Calculated properties

antipolar Pbca-Hf₀.₅Zr₀.₅O₂ with 18.8% of the host cations replaced by chromium and 4.69% of the oxygen sites left vacant to compensate, 0 GPa, Hf₁₃Zr₁₃Cr₆O₆₁ quasirandom supercell, single configuration by HSE06 on r²SCAN+rVV10 geometries (remark: not checked against measurements) -> highest filled level relative to the polar Pca21 phase's (aligned at the anions) -0.22 eV, lowest empty level relative to the polar Pca21 phase's (aligned at the anions) -0.83 eV
clean (100) facet of the cubic polymorph of TaN (distorted structure), surface Ta atom (bonded to 5 N, and to N of the adsorbate; 0.5 Å below the adsorbate-free surface's top heavy atom; one of 2 alike) beside intact adsorbed Sn(NMe2)4, 0.65 nm⁻² coverage by r²SCAN ΔSCF on r²SCAN+rVV10 geometries (remark: its lab check passed, but had no case like this; the thin slab distorts; the surface is metastable, as it has a lower form; the slab is probably too thin, so it may be 0.4 eV off; its calibration, in a metal, may not carry over; at best metastable, as a reacted form is lower) -> core-level Ta 4f7/2 binding energy (from the Fermi level, calibrated to one measured line) 23.90 eV
bare NiSi (010) substrate (Pnma axes, b < a, c), C atom (bonded to H and 2 C, and to Ni of the surface) of intact adsorbed Ru(EtCp)2, 0.44 nm⁻² coverage by r²SCAN ΔSCF on r²SCAN+rVV10 geometries (remark: its lab check passed, but had no case like this; the thin slab distorts; the surface is metastable, as it has a lower form; partly dissociated, with a bond stretched by over 18%) -> core-level C 1s binding energy (from the Fermi level, calibrated to one measured line) 284.16 eV
amorphous GeSe, reaction Ge-Se + H2 → Ge-H + H-Se of one molecule with one Ge-Se bond, at one 2.4 Å bond picked for a low product, with the attacked Ge bonded to 4 Se, and the leaving Se to 2 Ge at an angle of 94° to the bond, with the molecule beside it, before it reacts by r²SCAN+rVV10 (remark: a learned potential made the glass) -> distance from the attacked Ge to the leaving Se 2.39 Å, distance from the attacked Ge to the molecule's attacking H 3.67 Å, distance from the molecule's attacking H to the transferred H 0.75 Å, distance from the leaving Se to the transferred H 3.43 Å
clean Cu(100), ordered monolayer of the carboxylic acid C8H8O2 (R-COOH → RCOO* + ½ H2, R = benzyl), 2-molecule cell, 4.51 molecules/nm² by BEEF-vdW on rev-vdW-DF2 geometries (remark: not checked against measurements) -> reaction energy per molecule (from the uncoated surface and the gas, negative if favourable) -0.88 eV, work function of the uncoated surface 4.73 eV
ordered Hf₀.₅Zr₀.₅O₂ (Pc), hafnium vacancy next to tungsten on the hafnium site, polar orthorhombic phase, Hf and Zr in alternate (001) planes, charge -3, spin 1/2, about C1 symmetry, nucleus: W with 7 O at 1.82 to 2.32 Å, part of the defect and with the most spin by hybrid DFT (HSE06) (remark: transition-metal guests' couplings missed their lab check; much of the isotropic part may be the PAW potential's error; the PAW potential made test molecules' isotropic parts too large; the orbital term is left out, and may be large; the isotropic part lacks core polarization; in a test radical the isotropic part was over 25% off the all-electron value) -> isotropic ¹⁸³W hyperfine coupling a -179 MHz
the reaction AlH3(N(CH3)3)* → AlH3* + N(CH3)3* on Al-terminated Al3Ti(110) precovered with 15.0 F per nm², 1.4 nm² cell by r²SCAN+rVV10//rev-vdW-DF2 (remark: the same calculation in rev-vdW-DF2 missed its lab check on clean surfaces' barriers; the surface itself rearranges; counts from the reactant's rearranged layer; may include a further rebuilding of the surface) -> energy of the transition state relative to the gas-phase reactant 0.74 eV
ScCp2Cl adsorbed on Al/Sc-terminated Al3Sc(111) precovered with 5.4 C2H5 per nm², 2.03 nm² cell by optB88-vdW//rev-vdW-DF2 (remark: the same calculation in rev-vdW-DF2 missed its lab check on clean surfaces) -> adsorption energy (negative if bound) -0.93 eV
MoN (molybdenum mononitride) (Pnma), lanthanum diffusion by exchange with a vacancy, replacing molybdenum, paired with a molybdenum vacancy, axes b < c < a, rich limits from the pure elements or spontaneous vacancy formation, competing compounds not considered by PBEsol on r²SCAN geometries (remark: the same calculation in r2SCAN missed its lab check; the perfect host can distort, which makes this less sure; a structure wasn't relaxed in its final electronic state; diffusion in real samples may be far faster) -> activation energy of diffusion with equilibrium vacancies (Mo-rich) 3.29 eV, activation energy of diffusion with equilibrium vacancies (N-rich) 2.22 eV
single Co adatom on Ru(1 ML, pseudomorphic)/Rh(111) by DFT (PBEsol) (remark: the same calculation in r2SCAN+rVV10 missed its lab check on metal adatoms; the added element's arrangement is assumed) -> adsorption energy from the free atom (negative if bound) -4.991 eV
aqueous-phase oxidation of Ge(OH)₃-SiH₃ (a model cluster for SiGe) with H₂SO₅ at the Ge-Si bond, multi-step oxidation pathway, 3 extra explicit waters, 1 mol L⁻¹ pre-associated etchant by PBE0-D3(BJ)/SMD//B3LYP-D4 (remark: this method missed its lab check; the change with temperature is unreliable; ωB97M-V's barriers for Ge and SiGe are far above those from measured etch rates) -> log10 of the Eyring rate per bond in s⁻¹ (80 °C, 1 mol/L of preassociated etchant) 1.4, log10 of the Eyring rate per bond in s⁻¹ (130 °C, 1 mol/L of preassociated etchant) 1.5
bare monoclinic-phase ZrO₂ (-111) substrate, O atom (in C12H10Co2O6; bonded to C, and to Zr of the surface; O-C 1.24 Å, O-surface Zr 2.22 Å) of reacted dicobalt hexacarbonyl tert-butylacetylene (rearranged), 0.75 nm⁻² coverage by r²SCAN ΔSCF on r²SCAN+rVV10 geometries (remark: not checked against measurements; other products may be lower) -> core-level O 1s binding-energy shift (relative to O bonded to C in gaseous CCTBA) -2.64 eV, initial-state part of the O 1s shift (relative to O bonded to C in gaseous CCTBA) -1.21 eV, final-state (screening) part of the O 1s shift (relative to O bonded to C in gaseous CCTBA) -1.43 eV
Hf (hafnium) (P6₃/mmc), vacancy-trapped boron, boron uptake from B₂H₆ with H₂ evolution, at a site bordered by 6 Hf, counting the cost of creating the vacancy by RPBE on rescaled r²SCAN geometries (remark: not checked against measurements; a site further from the vacancy may bind it more) -> solution energy (without zero-point energy) 1.84 eV, solution energy (with zero-point energy from r2SCAN) 1.52 eV
diffusion of the Si vacancy along the coincidence interface of C54 TiSi2(001) with N-terminated TiN(111), matched at 7:19 surface cells, rotated by 4.2°, TiN strained by -3.1% and -3.6%, with a the shortest axis and c the longest by DFT (r2SCAN) (remark: this method missed its lab check; an idealized interface) -> segregation energy from the same defect in bulk TiSi2 (negative if bound) -3.00 eV
LiF (100), ligand transfer F* + BFCl2 → Cl* + BF2Cl, which hands Cl to a top Li atom (originally bonded to 5 F), lateral cell area of 1.18 nm² by r²SCAN+rVV10 (remark: the saddle covers only a later part of the step) -> Cl-Li distance at the transition state (a bond that the reaction forms) 3.16 Å, B-F distance at the transition state (a bond that the reaction forms) 1.39 Å, B-Cl distance at the transition state (a bond that the reaction breaks) 1.92 Å, F-Li distance at the transition state (a bond that the reaction breaks, shortest of 5) 1.91 Å, F-Li distance at the transition state (a bond that the reaction breaks, longest of 5) 4.60 Å, lower bound on the transition state's imaginary frequency 57 cm-1
monoclinic HfO2 (P21/c), Lu on Hf's site next to a vacancy of O, on the O site with 3 Hf neighbours at a mean 2.08 Å, net spin 0 μB at charge -1 and 1 μB at charge -2 by DFT (r2SCAN) (remark: the pair isn't bound at some charges; one charge would lose its carrier to a band; from an extrapolated curve; such barriers missed their lab check, and real ones can be far lower) -> Marcus capture barrier (electron capture at charge -1) 0.25 eV
Ta₂AlC (P6₃/mmc), chlorine in an interstitial position, ground-state configuration, Cl adjacent to 2 Ta and 3 Al by DFT (r2SCAN) -> Bader charge of Cl -1.24 e, Bader volume of Cl 18.0 Å³
extra In atom at an interstitial site near the amorphous Al₂O₃/amorphous InGaZn₄O₇ interface, 4.5 Å into the amorphous Al2O3 from interface 2, bonded to 6 O at charge +3, bonded to 1 Al + 1 O at charge +1 by hybrid DFT (HSE06) (remark: one site in one model) -> net spin moment (charge state +2) 1 μB, length of the In atom's shortest bond, to O (charge state +2) 2.156 Å, intrinsic atomic orbital (IAO) charge of the In atom (charge state +2) 0.99 e, largest Hirshfeld spin of one atom, on In (charge state +2) 0.44 μB
amorphous 1:1:2 indium-gallium-zinc oxide, O atom (bonded to 3 In and 1 Zn; 2.97 Å from the defect) at an O vacancy with one H 4.3 Å away (charge -1; as H on metal; the missing O was bonded to 2 In and 2 Zn; the metals nearest to the vacant site are In at 1.7 Å, Zn at 1.9 Å, Zn at 2.0 Å, Zn at 2.6 Å and Zn at 3.3 Å) by LAK on r²SCAN geometries (remark: such values missed their lab check; a learned potential made the glass; it may ionize in a larger cell; metals trap two of the electrons, and in HSE06 such forms are almost never as stable as charge +1; includes a lasting rearrangement of the glass) -> quadrupole coupling C_Q of ¹⁷O -1.95 MHz
fluorinated anatase TiO2(101), with 5.2 terminal F and 5.2 bridging F per nm², after replacing 0.9 O per nm² by 2 F each, 1.16 nm² cell by HSE06//r²SCAN+rVV10 (remark: a rebuilt layer, which a real surface needn't reach) -> highest occupied level of the slab's upper half (relative to vacuum) -10.19 eV, lowest unoccupied level of the slab's upper half (relative to vacuum) -6.22 eV
H diffusion along the coincidence interface of Rh(111) with TiN(001), domain-matched at 16:11 surface unit cells, 4.3° twist, TiN carrying strains of 2.4% and -0.8% by DFT (PBEsol) (remark: the same calculation in r2SCAN missed its lab check; an idealized interface) -> activation energy including any defect formation (along [-101]) 0.36 eV, activation energy including any defect formation (along [1-21]) 0.36 eV, activation energy in the easiest direction minus the bulk's -0.13 eV, activation energy in the easiest direction minus the bulk's, plus the segregation energy -0.40 eV
gas-phase abstraction Sc(acac)3 + CH3 → Sc(CH3C(O)CHC(CH2)O)(acac)2 + CH4, acac: acetylacetonate by PBE0-D3(BJ)//ωB97X-D3(BJ) (remark: the same calculation in ωB97M-V missed its lab check on transition metals' reaction enthalpies) -> reaction enthalpy at 298 K -47.4 kJ/mol
AuAl (P2₁/m), O at a vacancy of Au near Au on Al's site, replacing one 2e Al atom whose nearest neighbor is Au at 2.61 Å, cell with β = 92° by RPBE + defect scattering theory (remark: not checked against measurements; less reliable, as a host atom has left its site; may depend on the cell's size) -> residual resistivity in the dilute limit (averaged over directions) 28.4 μΩ cm per at.%
diamond-cubic Ge (Fd-3m), Bi on Ge's site next to interstitial F, at the measured lattice, charge 0 by DFT (r2SCAN) (remark: such values missed their lab check; one k-point can split like atoms by about 0.3 eV) -> initial-state Ge 2p binding-energy shift from the perfect crystal (mean over 3 atoms 6.2 Å from the defect's centre) -0.17 eV